r2SCAN meta-GGA run on hexagonal SnHf₄C₂Sb in P6̄m2 finished: plasma frequency = 4.84 eV, vF,rms = 5.83 ×10⁵ m/s, electrical resistivity times electron MFP = 13.1 ×10⁻¹⁶ Ω m², minimum plasma frequency = 2.83 eV, maximum plasma energy ħω_p = 5.59 eV, ρ × λ (best axis) = 9.92 ×10⁻¹⁶ Ω m²